a rutile cell of 8 TiO2 formula units in which zirconium replaces 1 of the titanium atoms (stress-free, space group C2/m, the ideal rutile cell's axes a ≤ b, single domain at 0 K and fixed strain) was studied in DFT (LDA) (remark: the same calculation in r2SCAN+rVV10 missed its lab check; undoped rutile TiO2 comes out much too soft), where its effective k value along c over ±1 MV/cm equals 202, its P_ind along c (E = 1 MV/cm) equals 17.78 μC cm⁻² and its c-axis energy storage density (ESD) at 1 MV/cm equals 8.49 J/cm³. half-Heusler SnInLi was studied in r²SCAN + Boltzmann transport with electron-phonon scattering (remark: this method missed its lab check; its Fermi surface is small, so slight doping could change this greatly; may not be converged), where its intrinsic (phonon-limited) resistivity ρ at 295 K equals 46.6 micro-ohm cm and its electron mean free path at 295 K, ρλ/ρ_ph equals 44.1 nm.